## Mn<sub>3</sub>FeAu<sub>8</sub>Zn<sub>4</sub> (Pm-3m, cubic)
GGA-PBEsol results
alloy formation enthalpy from the Fm-3m parent compounds MnAu<sub>2</sub>Zn and FeAu<sub>2</sub>Zn: -2.748 meV atom⁻¹